Simulation summary

Task: estimate the PBEsol result for a 2D sheet of Hf2S3Se.
Answer: electron affinity 5.17 eV

Task: estimate the PBE result for a 2D sheet of SnZnSSe (remark: doubtful: it relaxed to a cell whose proportions differ from the given one's by over 8%).
Answer: electron affinity 4.52 eV

Task: estimate the PBE+SOC result for a 2D sheet of W2Se3Te (+3% in-plane uniaxial strain perpendicular to the shortest lattice vector) (remark: doubtful).
Answer: electron affinity 3.87 eV

Q: What does PW91 give for a sheet of GeSSe (+3% biaxial strain in its plane) (remark: doubtful)?
A: The electron affinity is 6.15 eV.

Q: What does HSEsol give for a sheet of InScSTe2 (remark: doubtful)?
A: The electron affinity is 4.61 eV.

Task: estimate the PBEsol result for a sheet of GeSe (+6% biaxial strain in its plane).
Answer: electron affinity 3.86 eV

Q: What does PBE0@PBE give for a 2D sheet of InGaSe2 (in the InGaS2 lattice) (remark: doubtful)?
A: The electron affinity is 3.30 eV.

Task: estimate the MS2 result for a 2D sheet of HfZrO3Te (uniaxial strain of +2% parallel to the shortest primitive vector, no Poisson relaxation).
Answer: electron affinity 4.22 eV

Task: estimate the PBE result for a 2D sheet of Sn2SSe3.
Answer: electron affinity 5.26 eV

Task: estimate the HSE06 result for a 2D sheet of VSSe (in-plane ε_xx = ε_yy = +1%) (remark: doubtful).
Answer: electron affinity 5.89 eV

Q: What does r²SCAN+D3(BJ)-ATM+SOC give for a 2D sheet of calcium hydride bromide (CaHBr)?
A: The electron affinity is 2.42 eV.

Q: What does HSE06@PBE give for a 2D sheet of Bi2Te2Se (in-plane ε_xx = ε_yy = +1%)?
A: The electron affinity is 4.48 eV.

Task: estimate the HSE06 result for a 2D sheet of nickel dibromide (NiBr2).
Answer: electron affinity 3.86 eV

Q: What does LDA give for a 2D sheet of MoSeTe (remark: doubtful)?
A: The electron affinity is 4.38 eV.

Task: estimate the PBE result for a 2D sheet of ZrTiS2Se2.
Answer: electron affinity 5.51 eV

Task: estimate the PBEsol result for a 2D sheet of platinum ditelluride (PtTe2).
Answer: electron affinity 4.06 eV